Crystal  Symmetry  System  Method  Remark  Result
Ga2NiPt  P4/mmm, tetragonal  -  AM05  without LO-TO splitting  top zone-centre optical mode 227 1/cm
TaBiSr2O6  P4/mmm, tetragonal  -  PBEsol  -  heat of formation -2.39 eV per atom
zincblende zinc telluride  -  +2% biaxial strain in the (001) plane  bond-order (force field)  -  ΔE vs. the undeformed cell 4.162 meV atom⁻¹; mean in-plane stress (negative in compression) 1.157 GPa
ordered Sc0.5Al0.5N  C2/m, monoclinic  -  PBEsol  -  volume 9.9 Å³ per atom